Calculated properties

Crystal & Symmetry & Functional & Result \\
\hline
Rb$_3$NpO$_4$(OH)$_2$·3H$_2$O & C2/c, monoclinic & r²SCAN & averaged Rb self-IFC 35 N/m; averaged Np self-IFC 896 N/m; averaged O self-IFC 322 N/m; averaged H self-IFC 244 N/m \\
LaCrAsO & P4/nmm & r²SCAN & averaged La self-IFC 174 N/m; averaged Cr self-IFC 115 N/m; averaged As self-IFC 117 N/m; averaged O self-IFC 135 N/m \\
BaCr(AsO$_4$)$_2$ & C2/m, monoclinic & r2SCAN+U & averaged Ba self-IFC 77 N/m; averaged Cr self-IFC 430 N/m; averaged As self-IFC 737 N/m; averaged O self-IFC 262 N/m \\
FeBO3 & Pnma & r2SCAN+U & averaged Fe self-IFC 232 N/m; averaged B self-IFC 588 N/m; averaged O self-IFC 331 N/m \\
SrPd(SeO$_3$)$_2$ & C2/c, monoclinic & r²SCAN & averaged Sr self-IFC 90 N/m; averaged Pd self-IFC 345 N/m; averaged Se self-IFC 530 N/m; averaged O self-IFC 230 N/m \\
MgS & R3m & r²SCAN & averaged Mg self-IFC 114 N/m; averaged S self-IFC 126 N/m \\
BaRhAsO$_6$ & P312, trigonal & r²SCAN & averaged Ba self-IFC 80 N/m; averaged Rh self-IFC 640 N/m; averaged As self-IFC 462 N/m; averaged O self-IFC 228 N/m \\
LaCr$_4$Se$_8$ & R-3m, rhombohedral & r²SCAN & averaged La self-IFC 80 N/m; averaged Cr self-IFC 134 N/m; averaged Se self-IFC 108 N/m \\
SrCaSn$_2$O$_6$ & Pmc2$_1$, orthorhombic & r²SCAN & averaged Sr self-IFC 138 N/m; averaged Ca self-IFC 106 N/m; averaged Sn self-IFC 424 N/m; averaged O self-IFC 187 N/m \\
cerous formate & R3m, rhombohedral & r2SCAN+U & averaged Ce self-IFC 188 N/m; averaged H self-IFC 222 N/m; averaged C self-IFC 926 N/m; averaged O self-IFC 414 N/m \\
PbB$_5$O$_7$F$_3$ & Cmc2$_1$, orthorhombic & r²SCAN & averaged Pb self-IFC 102 N/m; averaged B self-IFC 591 N/m; averaged O self-IFC 456 N/m; averaged F self-IFC 199 N/m \\
CaZn$_2$WN$_4$ & Pmn2$_1$, orthorhombic & r²SCAN & averaged Ca self-IFC 131 N/m; averaged Zn self-IFC 132 N/m; averaged W self-IFC 790 N/m; averaged N self-IFC 269 N/m \\
BaFe2(P2O7)F2 & Pmmn & r2SCAN+U & averaged Ba self-IFC 95 N/m; averaged Fe self-IFC 163 N/m; averaged P self-IFC 1036 N/m; averaged O self-IFC 368 N/m; averaged F self-IFC 54 N/m \\
gadolinium pyrosilicate & P4$_1$2$_1$2, tetragonal & r²SCAN & averaged Gd self-IFC 245 N/m; averaged Si self-IFC 696 N/m; averaged O self-IFC 290 N/m \\
strontium titanium oxide & P2$_1$/m, monoclinic & r²SCAN & averaged Sr self-IFC 123 N/m; averaged Ti self-IFC 505 N/m; averaged O self-IFC 207 N/m \\
PrRuSi$_2$ & P2$_1$/m, monoclinic & r²SCAN & averaged Pr self-IFC 125 N/m; averaged Ru self-IFC 246 N/m; averaged Si self-IFC 161 N/m \\
Eu$_2$MnSi$_2$O$_7$ & P-42$_1$m, tetragonal & r2SCAN+U & averaged Eu self-IFC 97 N/m; averaged Mn self-IFC 190 N/m; averaged Si self-IFC 731 N/m; averaged O self-IFC 280 N/m \\
Li$_6$MoN$_4$ & P4$_2$/nmc, tetragonal & r²SCAN & averaged Li self-IFC 81 N/m; averaged Mo self-IFC 743 N/m; averaged N self-IFC 244 N/m \\
Cd2As3I & C2/c & r2SCAN+rVV10 & averaged Cd self-IFC 73 N/m; averaged As self-IFC 166 N/m; averaged I self-IFC 42 N/m \\
antifluorite dimagnesium carbide & - & r²SCAN & averaged Mg self-IFC 141 N/m; averaged C self-IFC 145 N/m \\
Er$_2$SiO$_4$Se & Pbcm, orthorhombic & r²SCAN & averaged Er self-IFC 186 N/m; averaged Si self-IFC 731 N/m; averaged O self-IFC 287 N/m; averaged Se self-IFC 111 N/m \\
Sr$_2$RhF$_7$ & P2$_1$/c, monoclinic & r²SCAN & averaged Sr self-IFC 119 N/m; averaged Rh self-IFC 596 N/m; averaged F self-IFC 119 N/m \\
calcium orthoplumbate & Pbam, orthorhombic & r²SCAN & averaged Ca self-IFC 137 N/m; averaged Pb self-IFC 335 N/m; averaged O self-IFC 143 N/m \\
NaYSiS4 & P21 & r²SCAN & averaged Na self-IFC 18 N/m; averaged Y self-IFC 125 N/m; averaged Si self-IFC 325 N/m; averaged S self-IFC 142 N/m \\
Sr$_4$BiO$_6$ & R-3c, rhombohedral & r²SCAN & averaged Sr self-IFC 104 N/m; averaged Bi self-IFC 312 N/m; averaged O self-IFC 86 N/m \\
AgPb$_4$O$_4$Cl & P4/n, tetragonal & r2SCAN+rVV10 & averaged Ag self-IFC 62 N/m; averaged Pb self-IFC 154 N/m; averaged O self-IFC 134 N/m; averaged Cl self-IFC 43 N/m \\
K2Sn(OH)6 & R-3 & r²SCAN & averaged K self-IFC 43 N/m; averaged Sn self-IFC 457 N/m; averaged O self-IFC 357 N/m; averaged H self-IFC 260 N/m \\
calcium orthogermanate & P2$_1$/c, monoclinic & r²SCAN & averaged Ca self-IFC 126 N/m; averaged Ge self-IFC 603 N/m; averaged O self-IFC 217 N/m \\
Mg4TeSe3 & R3m & r2SCAN+rVV10 & averaged Mg self-IFC 93 N/m; averaged Te self-IFC 112 N/m; averaged Se self-IFC 106 N/m \\
PdAsS & P2$_1$3, cubic & r²SCAN & averaged Pd self-IFC 143 N/m; averaged As self-IFC 167 N/m; averaged S self-IFC 128 N/m \\
nickel(II) hexafluoroantimonate & P-1, triclinic & r2SCAN+U+rVV10 & averaged Ni self-IFC 217 N/m; averaged Sb self-IFC 795 N/m; averaged F self-IFC 171 N/m \\
NiAs-type AlAs & P63/mmc & r²SCAN & averaged Al self-IFC 85 N/m; averaged As self-IFC 122 N/m \\